Calculated properties

- Pt₃SSe₅, substitutional Sb on the S site in a sheet, site fraction 1/4: DFT-PBEsol a-axis length 6.377 Å, thickness d from the bottommost to the topmost atom 2.960 Å, avg. dopant–NN distance (3 neighbors) 2.648 Å, change in the in-plane area per atom 0.591 %
- Sn₂Pb₃Se₄Te (I4mm, no. 107), neutral Pb monovacancy (next to 5 Se and 1 Te), 30-atom supercell, elemental reference states: rev-vdW-DF2 (remark: doubtful: it includes the strain energy of another functional's geometry) energy of formation 1.9 eV
- NiAg (P-6m2), (11-20) surface, 6.7 Å film: DFT-PBEsol (remark: doubtful) magnetic moment per atom 0.3 μB/atom
- (010) ordered Hf₀.₅Zr₀.₅O₂ surface (Pmmn, no. 59), d_slab = 3.5 Å: DFT (LDA) average nearest-neighbour interatomic distance 1.970 Å, slab thickness between the outermost nuclei 1.887 Å, min. internuclear distance 1.960 Å
- (010) m-ZrO₂ surface, d_slab = 10.5 Å: DFT-PBE E_surf 2.2 J/m²; vs lab value: ZrO2 (monoclinic, P21/c): mean surface energy = 1.9 J/m² (surface enthalpy, derived from experimental data)
- Cd₆SSe₅ (R3, no. 146), substitutional Sb on the Cd site (site 1 of 4), site fraction 1/12: DFT-r2SCAN (remark: doubtful: the moment doesn't fit the electron count, so bands are partly filled on this k-mesh) total spin moment per cell 0.555 μ_B, largest on-site spin moment 0.146 μ_B
- Ca₂LiAl₃ (C2/m, no. 12): DFT-PBEsol mean density of states in a window of roughly ±0.4 eV centred on EF 0.553 states/eV per atom
- (110) zinc-blende GaAs surface, d_slab = 16.3 Å: DFT-PBEsol electron affinity (EA) 4.1 eV; vs lab value: electron affinity = 4.07 eV (single crystal, (110) face, photoelectric threshold minus gap)
- (001) rock-salt CrTe surface, d_slab = 17.2 Å: BLYP WF 3.8 eV
- Ge₂Si₅ (C2/m, no. 12): PBE0@PBE calculated largest eigenvalue gap in the neighborhood of the Fermi level 1.737 eV, calculated highest occupied to lowest unoccupied eigenvalue gap 1.737 eV
- GeSiCSn (P3m1), (11-20) surface, 7.5 Å film: DFT (LDA) (remark: doubtful: it includes the strain energy of another functional's geometry) E_surf 1.0 J/m²
- Ge4S2SeTe (Pm), sheet, 2 layers: DFT (LDA) directional harmonic mean hole mass ⟨1/mh*⟩⁻¹ 0.521 m_e
- (111) Ni surface (Fm3̄m, no. 225), d_slab = 10.2 Å: DFT-PBE average nearest-neighbour interatomic distance 2.470 Å, slab thickness between the outermost nuclei 8.066 Å, min. internuclear distance 2.466 Å
- rucklidgeite (PbBi₂Te₄), 2D sheet, 2 ML: optB86b-vdW calculated minimum direct energy gap 0.675 eV
- gamma-P3N5 (Imm2), (100) surface, 5.2 Å film: PBE0@PBE VBM depth below vacuum 8.0 eV
- B2 ZrRu (Pm3̄m, no. 221): DFT-r2SCAN mean density of states in a window of roughly ±0.2 eV centred on EF 0.258 states/eV per atom, average electron speed at the Fermi level 7.454 10⁵ m/s